* ordered PbZr₀.₅Ti₀.₅O₃ (No. 38): DFT (PBEsol) m_h* (harmonic average over directions) 0.519 m_0
* Ba3MgNb2O9 (P-3m1), at 7.5 GPa: r2SCAN meta-GGA (remark: doubtful) m_h* (harmonic average over directions) 1.249 m_0
* ordered Sn₀.₁₂₅Ge₀.₈₇₅Te (No. 8): r2SCAN+rVV10 m_h* (harmonic average over directions) 0.377 m_0
* ordered Cd₀.₇₅Zn₀.₂₅S₀.₅Se₀.₅ (No. 160), under biaxial strain of +1.5% in the (11-20) plane: DFT (PBEsol) m_h* (harmonic average over directions) 0.189 m_0, energy relative to the unstrained structure 2.892 meV per atom, half-trace of the in-plane stress tensor (compression negative) 1.378 GPa
* β-lithium gallate: DFT (PBEsol) m_h* (harmonic average over directions) 1.062 m_0
* CsLaAl₂As₂ (No. 6): DFT (PBE) m_h* (harmonic average over directions) 0.360 m_0
* t-hafnium oxide, under biaxial strain of +3% in the (001) plane: rev-vdW-DF2 (remark: doubtful) m_h* (harmonic average over directions) 1.323 m_0
* In₃V₃N₈ (No. 6), (001) biaxial strain, ε_∥ = +3.6%, ε_⊥ = 0: DFT (PBE) m_h* (harmonic average over directions) 1.712 m_0, energy relative to the unstrained structure 30.63 meV per atom, half-trace of the in-plane stress tensor (compression negative) 8.651 GPa